According to SevenNet-l3i5 (machine-learned potential), a neutral Mg vacancy (VMg) in Mn2MgCl6 (C2/m) (36-atom supercell, referenced to the pure elements) (remark: not the ground state; doubtful: it includes the strain energy of another functional's geometry) has a defect formation energy of 4.40 eV.
According to DFT-r2SCAN, a (10-10)-oriented Al3CuNi2Y3 surface (P-62m) (d_slab = 12.1 Å) has a computed band gap of 0.00 eV.
At the DFT (LDA) level, RhMo2V3 (P4/mmm) shows a density of states within about 0.2 eV of the Fermi level of 0.848 states/eV per atom.
At the DFT-HSE06 level, a vanadium atom occupying a Zn lattice site in rock salt ZnO (dopant: V, 3.7%) shows a net spin moment of the cell of 3 μB and a largest spin moment on one atom of 2.449 μB.
At the optPBE-vdW level, the neutral Si self-interstitial (Si_i) in Ag2Y3Si4 (C2/m) (calculated in a cell of 27 atoms) shows a density of states within about 0.4 eV of the Fermi level of 0.342 states/eV per atom.
At the PET-OMat-S (machine-learned potential) level, a (100)-oriented CoFe5Mn2 surface (I4mm) (d_slab = 9.8 Å) shows a surface energy of 2.46 J/m².
According to HISS, a (100)-oriented ZnCdSSe surface (Pmn21) (d_slab = 4.0 Å) (remark: doubtful: it includes the strain energy of another functional's geometry) has a surface energy of 0.32 J/m².
According to DFT-PBEsol, a (10-10)-oriented Zn2CdS2Se surface (P63mc) (d_slab = 3.4 Å) has an electron affinity of 3.50 eV.
According to vdW-DF2, ordered Zn0.25Hg0.75S (P63mc) (remark: doubtful: it includes the strain energy of another functional's geometry) has an energy of formation of -0.19 eV per atom.
At the DFT-PBEsol level, the (110) surface of TaNb9 (P4/mmm) (4.6 Å film) shows a work function of 4.51 eV.
According to DFT-PBEsol, NiCu3Co (Cm) (remark: doubtful: the cell and its end members may not have kept one structure) has an energy of mixing from Co4Ni and Cu4Ni in the I4/m structure of 102.6 meV/atom.
According to r²SCAN+D3(BJ), a neutral Pt vacancy (site 2 of 3) in Pt5PdTe12 (C2/m) (36-atom cell) has a mean outward shift of the defect site's first shell of neighbours of 0.053 Å and a largest shift of a host atom of 0.102 Å.